Calculated properties

| formula | symmetry | functional | result |
|---|---|---|---|
| AuCs<sub>6</sub>F<sub>2</sub>H<sub>3</sub> | C2/m | r2SCAN+SOC | r2SCAN gap with SOC 2.39 eV |
| C<sub>7</sub>H<sub>13</sub>CoN<sub>6</sub> | P2<sub>1</sub>/m | HSE | computed energy gap 6.0 eV |
| B<sub>3</sub>H<sub>18</sub>LiMgN<sub>2</sub> | P6<sub>3</sub>/m | HSE | computed energy gap 7.9 eV |
| B<sub>4</sub>GdH<sub>16</sub>K | P2<sub>1</sub>/c | r²SCAN | enthalpy of formation -0.3 eV atom⁻¹ |